At the scalar-relativistic r2SCAN level, a two-atom system of uncharged N and Ca in free space (lowest state found, V(r)/(Z_1Z_2e²/4πε_0r)) (remark: not checked against measurements) shows a screening function (0.9 Å apart) of 0.0174, a screening function (1 Å apart) of 0.0111, a screening function (1.1 Å apart) of 0.00699, a screening function (1.2 Å apart) of 0.00434, a screening function (1.3 Å apart) of 0.00249 and a screening function (1.4 Å apart) of 0.00109. At the LAK on r2SCAN geometries level, a Ga atom (bonded to 4 O; 3.58 Å from the defect) at interstitial H (charge -1; as H on metal; nearest metals In at 1.9 Å, Zn at 1.9 Å, Zn at 2.5 Å, In at 3.2 Å and In at 3.3 Å) in a-InGaZnO4 (cooling rate 3 K/ps) (remark: such values missed their lab check; a learned potential made the glass; usually not the lowest form at this charge; includes a lasting rearrangement of the glass) shows a quadrupole coupling C_Q of ⁷¹Ga of -20.8 MHz. According to r2SCAN+rVV10, Y single atom on freestanding graphene with a V_6 hole (one C6 ring removed) edged by 6 substitutional N atoms (remark: not checked against measurements; the atom falls into the opening, which then holds it; leaving the opening costs more) has a barrier to pass through the sheet from where it lands of 0.00 eV. According to transition-state theory on rev-vdW-DF2//r2SCAN+rVV10, the reaction MoCl5 → MoCl5* (between the inhibitors) at a full inhibitor layer of ethanol (bound by EtOH → C2H5O* + ½ H2; 6.7 per nm²) on W(110) (clean surface) (1.48 nm² supercell, gas pressure 10 Pa) (remark: not checked against measurements; each molecule is taken to wait as the bound ion; from a constrained structure, not a true saddle; the adsorbed precursor is ionized, so this holds only at about one per cell; the inhibitors move aside, over an unknown barrier; the top may be a constrained point on the way into the layer; with estimated vibrations) has a log10 of the rate constant of the reaction from the adsorbed state in s⁻¹ (400 °C) of -2.1. According to scalar-relativistic CCSD(T), a two-atom system of uncharged Ca and Ni in free space (lowest-energy electronic solution found, vs. two non-interacting atoms) (remark: not checked against measurements) has an interaction energy (0.5 Å apart) of 1049.4 eV, an interaction energy (0.6 Å apart) of 546.0 eV, an interaction energy (0.7 Å apart) of 295.1 eV, an interaction energy (0.8 Å apart) of 169.3 eV, an interaction energy (0.9 Å apart) of 101.9 eV and an interaction energy (1 Å apart) of 62.63 eV. According to HSE06 on r2SCAN geometries, a Zn atom (bonded to 4 O; 3.75 Å from the defect) at interstitial H (charge -1; as a hydroxyl; nearest metals Zn at 2.4 Å, Zn at 2.4 Å, Zn at 2.6 Å, Zn at 2.6 Å and Zn at 3.3 Å) in amorphous Ga-Zn-O with Ga:Zn = 1:5 (remark: such values missed their lab check; a learned potential made the glass; it may ionize in a larger cell; metals trap two of the electrons, and in HSE06 such forms are almost never as stable as charge +1; includes a lasting rearrangement of the glass) has a quadrupole coupling C_Q of ⁶⁷Zn of 18.2 MHz. At the transition-state theory on r2SCAN+rVV10 level, tris(acetylacetonato)iridium adsorbed on a full inhibitor layer of (dimethylamino)trimethylsilane (bound by SiMe3(NMe2) + H* → SiC3H9* + C2H7N; 2.8 per nm²) on amorphous SiO2 with 4.1 OH per nm² (1.45 nm² cell, gas at 10 Pa) (remark: not checked against measurements; crowded by its periodic images; one patch of a glass that a learned potential made; the slab has a lower form; with estimated vibrations) shows a log10 of the equilibrium fractional coverage by the intact molecule, ignoring reactions (250 °C) of -7.8. According to DFT-LDA, 5L-WSe2 (AbA BcB CaC AbA BcB) (stacking order: bottom → top, anions: uppercase) (remark: not checked against measurements) has a spacing between the facing atomic planes of layers 1 and 2 (from the bottom) of 3.079 Å, a spacing between the facing atomic planes of layers 2 and 3 (from the bottom) of 3.086 Å, a spacing between the facing atomic planes of layers 3 and 4 (from the bottom) of 3.085 Å and a spacing between the facing atomic planes of layers 4 and 5 (from the bottom) of 3.079 Å. At the ωB97M-V//r2SCAN+rVV10 level, the reaction [C5H7O2]* + Hf(MeCp)2Me2 → Me* + [C5H7O2]Hf(MeCp)2Me (Hf(MeCp)2Me2 = dimethylbis(methylcyclopentadienyl)hafnium) at a full inhibitor layer of acetylacetone (enol) (bound by Hacac + NH2* → C5H7O2* + NH3; 3.4 per nm²), less one molecule per cell, on a-Si3N4 with an areal density of 4.3 per nm² for NH2 and 4.3 per nm² for NH (1.16 nm² supercell) (remark: not checked against measurements; from a constrained structure, not a true saddle; its edge-sharing tetrahedra may be unusually reactive; one patch of a glass that a learned potential made; the slab has a lower form) shows a transition-state energy (relative to the separated reactants) of 3.19 eV and an activation barrier (from the adsorbed state) of 4.24 eV. At the HSE06 hybrid DFT level, Zn on Sn's site in free-standing monolayer SnS (puckered) (remark: depends on the cell's size; the defect holds the carrier little better than the perfect sheet does; one charge is never the lowest in HSE06 (negative U); such values missed their lab check) shows a transition level above valence band (+1/0) of -0.09 eV, a transition level below conduction band (+1/0) of 2.32 eV and a transition level relative to the vacuum level (+1/0) of -5.30 eV. According to PBEsol + defect scattering theory, off-center O on Ru's site in ruthenium aluminide [Pm-3m] (remark: not checked against measurements) has a residual resistivity in the dilute limit of 9.66 μΩ cm per at.%. At the TASK level, Al_In + H near the a-Al2O3/bixbyite-In2O3(001) interface (6.6 Å past interface 1 into the bixbyite In2O3) (remark: one site in one model; one charge is only metastable; its depth differs with its charge; the same calculation in HSE06 missed its lab check) shows a transition level above valence band of bixbyite In2O3 (+3/+1) of -0.17 eV and a transition level above valence band of bixbyite In2O3 (+2/+1) of -0.55 eV. According to DFT (PBEsol), Zn on Si sites of the (011) twin boundary in the C54 polymorph of TiSi2 (0.88 solute atoms nm⁻², cell setting with a shortest and c longest) (remark: not checked against measurements) has a segregation energy from the same sort of site in bulk TiSi2 (negative if bound) (most stable site) of -0.20 eV. According to r2SCAN+rVV10, Mo-site Y in free-standing 2H-MoTe2 single layer (remark: a lower bound, as the guest's own compounds aren't counted; not checked against measurements) has a formation energy when neutral (Mo-rich, with Y from hcp Y) of -0.78 eV and a formation energy when neutral (Te-rich, with Y from hcp Y) of -1.44 eV. According to harmonic transition-state theory on r2SCAN+rVV10//rev-vdW-DF2, CHCC* → CH* + C2* on Ru(0001) (remark: the same calculation in rev-vdW-DF2 missed its lab check on barriers) has a log10 of the forward rate constant in s⁻¹ (200 °C) of 2.2, a log10 of the forward rate constant in s⁻¹ (300 °C) of 4.0, a log10 of the forward rate constant in s⁻¹ (400 °C) of 5.3 and a log10 of the backward rate constant in s⁻¹ (300 °C, per site at unit coverages) of 1.1. According to RPBE on rescaled PBEsol geometries, the A step (close-packed, with a square microfacet) on the (111) surface of copper [Fm-3m] (non-reconstructed (557) vicinal slab, 1 ML step height, 12.4 Å terrace width) (remark: the same calculation in r2SCAN+rVV10 missed its lab check) has a step formation energy per period of 236 meV and a step formation energy per length of 90.6 meV/Å.